## Ta$_{2}$NbSe$_{2}$Te$_{4}$ in Cm, +1.5% uniaxial strain parallel to [001]
DFT (LDA) results
density of states within about 0.2 eV of the Fermi level: 0.342 states/eV per atom

## KLaHfFeO$_{6}$ in F$\bar{4}$3m
MS2 results
density of states within about 0.2 eV of the Fermi level: 0.347 states/eV per atom
spin polarisation near the Fermi level: -100 %
largest spin moment on one atom: 1.566 μB

## face-centered cubic Cd
DFT (r2SCAN) results
density of states within about 0.2 eV of the Fermi level: 0.368 states/eV per atom
mean Fermi velocity: 15.13 10⁵ m/s
elastic constant C11: 76.77 GPa
elastic constant C12: 40.02 GPa
elastic constant C44: -5.83 GPa

## LaBi3 in Pm-3m
DFT (LDA) results
density of states within about 0.2 eV of the Fermi level: 0.592 states/eV per atom

## ordered Ta$_{0.5}$Nb$_{0.5}$N in Pmma, +1% uniaxial strain parallel to [010]
DFT (PBE) results
density of states within about 0.2 eV of the Fermi level: 0.187 states/eV per atom
energy relative to the unstrained cell: 1.556 meV/atom
uniaxial stress, positive in tension: 5.118 GPa

## HfSnP2I2 in Pm
DFT (PBE) results
density of states within about 0.2 eV of the Fermi level: 0.319 states/eV per atom

## Cd3Bi2 in Pn-3m
DFT (PBE) results
remark: doubtful
density of states within about 0.2 eV of the Fermi level: 0.367 states/eV per atom

## MoReS$_{2}$Te$_{2}$ in P$\bar{6}$m2
optB88-vdW results
density of states within about 0.2 eV of the Fermi level: 0.305 states/eV per atom

## ordered Nb$_{0.5}$Ta$_{0.5}$C in R$\bar{3}$m, keeping the HfTaC$_{2}$ lattice
DFT (r2SCAN) results
density of states within about 0.2 eV of the Fermi level: 0.365 states/eV per atom

## lithium actinium mercury germanide (LiAc$_{4}$HgGe$_{2}$) in R$\bar{3}$m, +3% uniaxial strain parallel to [0001]
DFT (PBEsol) results
density of states within about 0.2 eV of the Fermi level: 0.914 states/eV per atom
energy relative to the unstrained cell: 3.953 meV/atom
uniaxial stress, positive in tension: 1.397 GPa

## ordered LaAl$_{0.5}$Ga$_{0.5}$S$_{3}$ in P4/mmm
DFT (PBEsol) results
remark: doubtful
density of states within about 0.2 eV of the Fermi level: 0.164 states/eV per atom

## rock salt TiC in Fm$\bar{3}$m
DFT (PBE) results
density of states within about 0.2 eV of the Fermi level: 0.149 states/eV per atom
shear modulus (Hill average): 180.2 GPa
Young's modulus (Hill average): 437.1 GPa
elastic constant C11: 519.6 GPa
elastic constant C12: 121.1 GPa
elastic constant C44: 168.4 GPa
measured: shear modulus 186 GPa (face centered cubic), Young's modulus 470 GPa (fcc), C11 513 GPa (halite, single crystal), C12 110 GPa (single crystal), C44 175 GPa (NaCl structure)

## Nd$_{2}$Li$_{3}$Ag intermetallic in R$\bar{3}$m
DFT (PBEsol) results
density of states within about 0.2 eV of the Fermi level: 2.731 states/eV per atom
spin polarisation near the Fermi level: 73.04 %
largest spin moment on one atom: 3.395 μB

## TaMoCuAl5 in P4/mmm, -3% biaxial strain in the (001) plane, other dimensions held
DFT (PBEsol) results
density of states within about 0.2 eV of the Fermi level: 0.336 states/eV per atom
energy relative to the unstrained cell: 34.56 meV/atom
mean in-plane stress, positive in tension: -13.32 GPa

## Re1 S4 V1 in No. 187, at 6 GPa
vdW-DF-C09 results
density of states within about 0.2 eV of the Fermi level: 0.706 states/eV per atom

## titanium selenide (TiSe$_{2}$), two-dimensional crystal, both in-plane lattice constants changed by -2%
DFT (PBEsol) results
density of states within about 0.2 eV of the Fermi level: 0.344 states/eV per atom
energy relative to the unstrained cell: 7.171 meV/atom
mean in-plane stress, positive in tension: -1.772 N/m